DFT results

tetragonal V$_5$W$_2$Cr (space group I4/mmm)
functional: r²SCAN
net magnetization: 0.00 Bohr magnetons per atom

Rb3MnGe2Br9 (space group P-3m1)
functional: r2SCAN+U+rVV10
net magnetization: 0.00 Bohr magnetons per atom

KCeB12 (space group Fm-3m)
functional: r²SCAN
net magnetization: 0.07 Bohr magnetons per atom

V2Ru3 (space group I4/mmm)
functional: r²SCAN
net magnetization: 0.00 Bohr magnetons per atom

monoclinic Y$_8$NiZn$_2$ (space group C2/m)
functional: r²SCAN
net magnetization: 0.00 Bohr magnetons per atom

Ti6NbPd5 (space group Immm)
functional: r²SCAN
net magnetization: 0.00 Bohr magnetons per atom

monoclinic Na$_2$Cr$_2$HfS$_6$ (space group C2/m)
functional: r²SCAN
net magnetization: 0.00 Bohr magnetons per atom

trigonal Ba$_2$Zn$_2$Ga$_2$Cr$_7$Sn$_2$O$_{22}$ (space group P$\bar{3}$m1)
functional: r2SCAN+U
net magnetization: 0.38 Bohr magnetons per atom

monoclinic BiFeCr$_2$O$_8$ (space group C2/m)
functional: r2SCAN+U
net magnetization: 0.08 Bohr magnetons per atom

HfMnSi (space group Pnma)
functional: r²SCAN
net magnetization: 0.00 Bohr magnetons per atom

Bi3Rb3Te8U (space group R-3m, no. 166)
functional: r2SCAN+rVV10
net magnetization: 0.00 Bohr magnetons per atom

tetragonal CoRuRh$_6$ (space group P4/mmm)
functional: r²SCAN
net magnetization: 0.00 Bohr magnetons per atom

Bi2FeCrO6 (space group R3)
functional: r2SCAN+U
net magnetization: 0.20 Bohr magnetons per atom

cubic V$_6$InAl (space group Pm$\bar{3}$)
functional: r²SCAN
net magnetization: 0.00 Bohr magnetons per atom

Cs2Hg2UTe4 (space group P2/m)
functional: r2SCAN+rVV10
net magnetization: 0.22 Bohr magnetons per atom

monoclinic AgZrCl$_6$ (space group C2/m)
functional: r2SCAN+rVV10
net magnetization: 0.00 Bohr magnetons per atom

monoclinic Ba$_8$Rh$_2$Ag (space group C2/m)
functional: r²SCAN
net magnetization: 0.03 Bohr magnetons per atom

Rb2KPuF6 (space group P21/c)
functional: r²SCAN
net magnetization: 0.50 Bohr magnetons per atom

orthorhombic Zr$_2$Co$_2$Ir (space group Immm)
functional: r²SCAN
net magnetization: 0.00 Bohr magnetons per atom

LiGdW2O8 (space group P2/c)
functional: r²SCAN
net magnetization: 0.00 Bohr magnetons per atom

hexagonal TiCrGaC (space group P6$_3$mc)
functional: r²SCAN
net magnetization: 0.00 Bohr magnetons per atom

Ti4NiGaN2 (space group P-6m2)
functional: r²SCAN
net magnetization: 0.02 Bohr magnetons per atom

Y2FeIr2 (space group Immm)
functional: r²SCAN
net magnetization: 0.00 Bohr magnetons per atom

Cr2PdPt6 (space group C2/m)
functional: r²SCAN
net magnetization: 0.00 Bohr magnetons per atom